Simulation summary

Within r²SCAN, SiO2 in #152 (α-quartz type, equibiaxial tensile strain in the (0001) plane, relaxed along the plane normal) is found to have a Si-O bond length (most elongated bond) under a biaxial strain of 0% of 1.617 Å, a Si-O bond length (most elongated bond) under a biaxial strain of 0.8% of 1.617 Å, a Si-O bond length (most elongated bond) under a biaxial strain of 2% of 1.617 Å, a Si-O bond length (most elongated bond) under a biaxial strain of 4% of 1.617 Å, a Si-O bond length (most elongated bond) under a biaxial strain of 5% of 1.617 Å and a Si-O bond length (most elongated bond) under a biaxial strain of 5.5% of 1.617 Å.